Crystal  Case  Theory  Remark  Result
a-InGaZnO4  Ga atom (with a share of the trapped electrons; neighbours O at 1.94, 2.00, 2.01 and 2.25 Å; nearest metal Ga at 3.10 Å; 1.8 Å from the defect) at an O vacancy (charge 0; the missing O was bonded to 1 In, 1 Ga and 1 Zn; nearest metals Ga at 1.8 Å, In at 2.1 Å, Zn at 2.4 Å, Ga at 2.8 Å and Ga at 3.2 Å)  LAK on r2SCAN geometries  such values missed their lab check; a learned potential made the glass; it may ionize in a larger cell  NQCC C_Q for Ga-71 -16.7 MHz; η (EFG) 0.28
amorphous multicomponent oxide with In, Ga and Zn cations in a mole ratio of 1:3:2  Ga atom (bonded to 5 O; 3.91 Å from the defect) at an O vacancy holding two H (charge 0; as two H on metals; the missing O was bonded to 2 Ga and 1 Zn; nearest metals Ga at 1.7 Å, Zn at 2.0 Å, Ga at 2.0 Å, Ga at 3.1 Å and In at 3.4 Å)  HSE06 on r2SCAN geometries  such values missed their lab check; a learned potential made the glass  NQCC C_Q for Ga-71 9.3 MHz
amorphous Ga2O3  Ga atom (bonded to 4 O; 3.52 Å from the defect) at interstitial H (charge -1; as a hydroxyl; nearest metals Ga at 2.6 Å, Ga at 2.6 Å, Ga at 2.8 Å, Ga at 2.9 Å and Ga at 3.1 Å)  LAK on r2SCAN geometries  such values missed their lab check; a learned potential made the glass; metals trap two of the electrons, and in HSE06 such forms are almost never as stable as charge +1; includes a lasting rearrangement of the glass  NQCC C_Q for Ga-71 -8.5 MHz
amorphous multicomponent oxide with In, Ga and Zn cations in a mole ratio of 2:1:1  Ga atom (bonded to 5 O; 3.84 Å from the defect) at an O vacancy (charge +2; the missing O was bonded to 4 In; nearest metals In at 2.1 Å, In at 2.5 Å, In at 2.6 Å, In at 2.7 Å and Zn at 3.6 Å)  HSE06 on r2SCAN geometries  such values missed their lab check; a learned potential made the glass  NQCC C_Q for Ga-71 -13.5 MHz
amorphous In-Ga-Zn oxide (In:Ga:Zn = 1:3:6)  Ga atom (bonded to 4 O; 2.88 Å from the defect) at an O vacancy holding one H (charge +1; as H on metal; the missing O was bonded to 1 Ga and 3 Zn; nearest metals Zn at 1.7 Å, Zn at 1.9 Å, Zn at 2.2 Å, Ga at 2.9 Å and Zn at 2.9 Å)  HSE06 on r2SCAN geometries  such values missed their lab check; a learned potential made the glass  NQCC C_Q for Ga-71 39.5 MHz
amorphous gallium-zinc oxide (5:1 Ga:Zn)  Ga atom (bonded to 5 O at 1.88 to 2.01 Å) (the lower in coupling of 2 such), pristine, quenched model 1  r2SCAN with semicore states  such values missed their lab check; a learned potential made the glass  NQCC C_Q for Ga-71 -17.6 MHz
amorphous multicomponent oxide with In, Ga and Zn cations in a mole ratio of 1:1:4  Ga atom (bonded to 4 O; 3.97 Å from the defect) (the higher in coupling of 2 such) at an O vacancy holding one H (charge -1; as H on metal; the missing O was bonded to 4 Zn; nearest metals Zn at 1.5 Å, Zn at 1.7 Å, In at 2.1 Å, Zn at 2.7 Å and Zn at 3.3 Å)  r2SCAN  such values missed their lab check; a learned potential made the glass; it may ionize in a larger cell; metals trap two of the electrons, and in HSE06 such forms are almost never as stable as charge +1  NQCC C_Q for Ga-71 15.1 MHz; η (EFG) 0.56
amorphous indium-gallium oxide (1:1 In:Ga)  Ga atom (bonded to 4 O; to 5 O without the defect; 2.65 Å from the defect) at an O vacancy holding one H (charge -1; as H on metal; the missing O was bonded to 3 In and 1 Ga; nearest metals Ga at 1.7 Å, In at 1.8 Å, In at 2.5 Å, Ga at 3.6 Å and Ga at 3.7 Å)  r2SCAN  such values missed their lab check; a learned potential made the glass; metals trap two of the electrons, and in HSE06 such forms are almost never as stable as charge +1  NQCC C_Q for Ga-71 26.5 MHz; η (EFG) 0.56
amorphous Ga-Zn oxide (Ga:Zn = 1:1)  Ga atom (bonded to 3 O and 1 H; to 4 O without the defect; 1.64 Å from the defect) at an O vacancy holding two H (charge +2; as one H on metal and a hydroxyl; the missing O was bonded to 2 Ga and 1 Zn; nearest metals Ga at 1.7 Å, Ga at 2.1 Å, Zn at 2.2 Å, Zn at 3.3 Å and Zn at 3.5 Å)  HSE06 on r2SCAN geometries  such values missed their lab check; a learned potential made the glass  NQCC C_Q for Ga-71 19.0 MHz
amorphous indium-gallium oxide (1:2 In:Ga)  Ga atom (bonded to 5 O; 2.21 Å from the defect) at interstitial H (charge -1; as H on metal; nearest metals Ga at 1.5 Å, Ga at 2.2 Å, Ga at 2.8 Å, Ga at 3.1 Å and Ga at 3.7 Å)  HSE06 on r2SCAN geometries  such values missed their lab check; a learned potential made the glass; usually not the lowest form at this charge; includes a lasting rearrangement of the glass  NQCC C_Q for Ga-71 -24.6 MHz
amorphous In-Ga-Zn oxide (In:Ga:Zn = 1:4:1)  Ga atom (bonded to 4 O at 1.83 to 1.87 Å) (the 4th highest in coupling of 4 such), defect-free, quenched sample 1  LAK on r2SCAN geometries  such values missed their lab check; a learned potential made the glass  NQCC C_Q for Ga-71 -15.1 MHz
amorphous multicomponent oxide with In, Ga and Zn cations in a mole ratio of 1:1:2  Ga atom (bonded to 4 O at 1.82 to 1.89 Å), pristine, quenched model 2  r2SCAN  such values missed their lab check; a learned potential made the glass  NQCC C_Q for Ga-71 -12.4 MHz; η (EFG) 0.77